rubidium thallium iodide (RbTlI₂) (R3m) | GGA-PBEsol | softest optical mode frequency at q = 0 (negative if unstable): 39.18 cm-1 | mean electronic dielectric constant ε_∞: 4.053 | direction-averaged n(0): 2.013 | optical anisotropy Δn (n_e − n_o): -0.042
CdZn3Se2Te2 (Pm) | PET-OMat-S (machine-learned potential) | softest optical mode frequency at q = 0 (negative if unstable): 37.60 cm-1
Hf-Sn compound HfSn₂ (Cmcm), (001) plane strained biaxially by -1.5% | MACE-MPA-0 (machine-learned potential) | softest optical mode frequency at q = 0 (negative if unstable): 63.80 cm-1
yttrium scandium gallium nitride (Y₂ScGaN₄) (Pmmm) | GGA-PBEsol | softest optical mode frequency at q = 0 (negative if unstable): -216.1 cm-1
Pt-Cu-Ga compound Pt₂CuGa (I4/mmm) | PET-OMAD-S (machine-learned potential) | softest optical mode frequency at q = 0 (negative if unstable): 84.91 cm-1
FeGa2Te4 (P-42m), -1.2% uniaxial strain along [001] | r2SCAN meta-GGA (remark: not the ground state) | softest optical mode frequency at q = 0 (negative if unstable): 56.33 cm-1
Al4NP2Sb (P-4m2), +1.6% biaxial strain in the (110) plane | MACE-MPA-0 (machine-learned potential) | softest optical mode frequency at q = 0 (negative if unstable): 70.17 cm-1
Sr₂TiGeO₆ (Fm3̄m) | GGA-PBEsol | softest optical mode frequency at q = 0 (negative if unstable): 35.73 cm-1 | mean electronic dielectric constant ε_∞: 5.184 | average κ_L at room temperature: 8.324 W/(m K) | directionally averaged lattice thermal conductivity at room temperature without isotope scattering: 8.379 W/(m K) | direction-averaged n(0): 2.277 | optical anisotropy Δn (n_e − n_o): 0.000
V₂CSe₂ (R3̄m), at the lattice parameters of Nb₂CSe₂ | r2SCAN+D3(BJ) | softest optical mode frequency at q = 0 (negative if unstable): 97.24 cm-1
HfMoTi2N4 (Pmm2) | GGA-PBEsol | softest optical mode frequency at q = 0 (negative if unstable): 181.5 cm-1 | electron-phonon coupling strength λ: 0.424 | electron MFP at room temperature: 4.296 nm
InGa₃P₃Sb (P3m1) | GGA-PBEsol | softest optical mode frequency at q = 0 (negative if unstable): 42.34 cm-1
Ga₃BN₂P₂ (P3m1), at the lattice parameters of Al₃BN₂P₂ | r2SCAN meta-GGA | softest optical mode frequency at q = 0 (negative if unstable): 71.37 cm-1
LiCd2AlSe4 (I-42m) | N12 | softest optical mode frequency at q = 0 (negative if unstable): 55.05 cm-1 | mean electronic dielectric constant ε_∞: 5.925 | direction-averaged n(0): 2.434
BeCd₅S₄Se₂ (Cm) | GGA-PBEsol | softest optical mode frequency at q = 0 (negative if unstable): 36.90 cm-1
strontium tin oxide (Sr₂SnO₄) (Cmce), (100) plane strained biaxially by -2% | rigid-ion Morse (force field) (remark: doubtful) | softest optical mode frequency at q = 0 (negative if unstable): 84.24 cm-1
cadmium zinc telluride (Cd₂ZnTe₃) (Imm2) | GGA-PBEsol | softest optical mode frequency at q = 0 (negative if unstable): 36.21 cm-1 | average κ_L at room temperature: 5.362 W/(m K) | directionally averaged lattice thermal conductivity at room temperature without isotope scattering: 5.462 W/(m K)